Computed values

r2SCAN+rVV10 gives a polar o-phase (Pca21) HfO2 (111) layer between two grounded Pt (111) contacts (6 cation planes thick, fcc Pt strained to fit the film, abrupt single-domain model, polarization counted from cubic fluorite, at the interface that the polarization points away from) (remark: not checked against measurements; an electrode reconstructed) a distance from the film's outermost cations to the electrode's first plane of 3.01 Å, a buckling of the electrode's first plane of 0.41 Å, a Bader charge of the nearer half of the electrode of 0.57 e/nm², a mean Bader charge of the film's outermost O of -1.21 e and a greatest height of the film's O beyond its outermost cations of 1.07 Å.

r2SCAN+rVV10 gives ferroelectric orthorhombic (Pca2_1) Hf0.5Zr0.5O2(001) sandwiched between RuAl(110) electrodes under short-circuit conditions (6 cation planes thick, ordered alloy, CsCl-type RuAl strained to fit the film, abrupt single-domain model, polarization counted from cubic fluorite, at the interface that the polarization points away from) (remark: not checked against measurements) a distance from the film's outermost cations to the electrode's first plane of 2.72 Å, a buckling of the electrode's first plane of 0.29 Å, a Bader charge of the nearer half of the electrode of 3.93 e/nm², a mean Bader charge of the film's outermost O of -1.39 e and a greatest height of the film's O beyond its outermost cations of 1.58 Å.

r2SCAN+rVV10 gives a wurtzite-phase Al0.67Sc0.33N (0001) layer between two grounded Ti-terminated TiN (111) contacts (8 cation planes thick, ordered alloy with zigzag chains of the rarer cation, rock-salt TiN strained to fit the film, abrupt single-domain model, with 1 N added for each outermost cation at its top interface, polarized toward the top interface, at the interface that the polarization points away from) (remark: not checked against measurements; the electrode is strained by up to 5.6%) a distance from the film's outermost cations to the electrode's first plane of 2.46 Å, a buckling of the electrode's first plane of 0.08 Å, a Bader charge of the nearer half of the electrode of 6.01 e/nm², a mean Bader charge of the film's outermost N of -2.18 e and a greatest height of the film's N beyond its outermost cations of 0.86 Å.

r2SCAN+rVV10 predicts that a BaTiO3(001) thin-film capacitor (polar tetragonal P4mm phase) with Ru-terminated RuAl(001) electrodes at zero bias (short circuit) (16 cation planes thick, ending in TiO2 below and BaO above, CsCl-type RuAl strained to fit the film, abrupt single-domain model, polarized away from the top interface, at the interface that the polarization points away from) (remark: not checked against measurements; the electrode is strained by up to 5.9%) has a distance from the film's outermost cations to the electrode's first plane of 2.56 Å, a buckling of the electrode's first plane of 0.37 Å, a Bader charge of the nearer half of the electrode of 0.49 e/nm², a mean Bader charge of the film's outermost O of -1.23 e and a greatest height of the film's O beyond its outermost cations of 0.34 Å.

r2SCAN+rVV10 gives a short-circuited metal-insulator-metal stack (metal: Al(111), insulator: wurtzite Al0.67Sc0.33N(0001)) (12 cation planes thick, ordered alloy with zigzag chains of the rarer cation, fcc Al strained to fit the film, abrupt single-domain model, at the interface that the polarization points toward) (remark: not checked against measurements; an electrode reconstructed) a distance from the film's outermost cations to the electrode's first plane of 2.70 Å, a buckling of the electrode's first plane of 0.08 Å, a Bader charge of the nearer half of the electrode of -2.95 e/nm², a mean Bader charge of the film's outermost N of -2.24 e and a greatest height of the film's N beyond its outermost cations of -0.52 Å.

r2SCAN+rVV10 predicts that an MFM capacitor at V = 0 (film: Pca21 Hf0.5Zr0.5O2 (001), both electrodes: Mo (110)) (8 cation planes thick, ordered alloy, bcc Mo strained to fit the film, single domain, polarization counted from cubic fluorite, with Si in place of all the outermost cations at its top interface, polarized toward the top interface, at the interface that the polarization points toward) (remark: not checked against measurements; an interface reacted; the film reconstructed here) has a distance from the film's outermost cations to the electrode's first plane of 2.37 Å, a buckling of the electrode's first plane of 0.36 Å, a Bader charge of the nearer half of the electrode of 4.70 e/nm², a mean Bader charge of the film's outermost O of -1.37 e and a greatest height of the film's O beyond its outermost cations of 1.23 Å.

r2SCAN+rVV10 predicts that a shorted capacitor of polar (Pca21) Hf0.5Zr0.5O2 (001) between Ti-ended TiN(111) electrodes (8 cation planes thick, ordered alloy, rock-salt TiN strained to fit the film, abrupt single-domain model, polarization counted from cubic fluorite, at the interface that the polarization points away from) (remark: not checked against measurements; the film became distorted at an interface) has a distance from the film's outermost cations to the electrode's first plane of 2.76 Å, a buckling of the electrode's first plane of 0.17 Å, a Bader charge of the nearer half of the electrode of 6.10 e/nm², a mean Bader charge of the film's outermost O of -1.40 e and a greatest height of the film's O beyond its outermost cations of 1.67 Å.

r2SCAN+rVV10 gives a shorted capacitor of wurtzite Al0.75Sc0.25N (0001) between W(110) electrodes (8 cation planes thick, ordered alloy with zigzag chains of the rarer cation, bcc W strained to fit the film, abrupt single-domain model, at the interface that the polarization points toward) (remark: not checked against measurements; the electrode is strained by up to 6.7%) a distance from the film's outermost cations to the electrode's first plane of 2.64 Å, a buckling of the electrode's first plane of 0.41 Å, a Bader charge of the nearer half of the electrode of -4.21 e/nm², a mean Bader charge of the film's outermost N of -2.25 e and a greatest height of the film's N beyond its outermost cations of -0.23 Å.

r2SCAN+rVV10 gives a shorted PbTiO3-based FeCAP (P4mm phase, (001) orientation) with Ag(001) electrodes (17 cation planes thick, ending in TiO2, fcc Ag strained to fit the film, abrupt single-domain model, at the interface that the polarization points toward) (remark: not checked against measurements; the electrode is strained by up to 5.0%) a distance from the film's outermost cations to the electrode's first plane of 2.54 Å, a buckling of the electrode's first plane of 0.00 Å, a Bader charge of the nearer half of the electrode of 0.21 e/nm², a mean Bader charge of the film's outermost O of -1.23 e and a greatest height of the film's O beyond its outermost cations of 0.02 Å.

r2SCAN+rVV10 gives a shorted PbTiO3 FeCAP (P4mm phase, (001) orientation) with SrO-terminated SrRuO3(001) on both sides (25 cation planes thick, ending in TiO2, cubic perovskite SrRuO3 strained to fit the film, abrupt single-domain model, at the interface that the polarization points away from) (remark: not checked against measurements) a distance from the film's outermost cations to the electrode's first plane of 2.07 Å, a buckling of the electrode's first plane of 0.25 Å, a Bader charge of the nearer half of the electrode of 2.53 e/nm², a mean Bader charge of the film's outermost O of -1.29 e and a greatest height of the film's O beyond its outermost cations of 0.24 Å.

r2SCAN+rVV10 gives a BaTiO3(001) thin-film capacitor (polar tetragonal P4mm phase) with Co-terminated CoAl(001) electrodes at zero bias (short circuit) (16 cation planes thick, ending in TiO2 below and BaO above, CsCl-type CoAl strained to fit the film, abrupt single-domain model, polarized away from the top interface, at the interface that the polarization points away from) (remark: not checked against measurements) a distance from the film's outermost cations to the electrode's first plane of 2.32 Å, a buckling of the electrode's first plane of 0.28 Å, a Bader charge of the nearer half of the electrode of 0.62 e/nm², a mean Bader charge of the film's outermost O of -1.27 e and a greatest height of the film's O beyond its outermost cations of 0.26 Å.

r2SCAN+rVV10 predicts that a shorted capacitor of wurtzite AlN (0001) between Ir(110) electrodes (8 cation planes thick, fcc Ir strained to fit the film, abrupt single-domain model, at the interface that the polarization points away from) (remark: not checked against measurements) has a distance from the film's outermost cations to the electrode's first plane of 2.45 Å, a buckling of the electrode's first plane of 0.16 Å, a Bader charge of the nearer half of the electrode of 1.90 e/nm², a mean Bader charge of the film's outermost N of -2.01 e and a greatest height of the film's N beyond its outermost cations of 0.58 Å.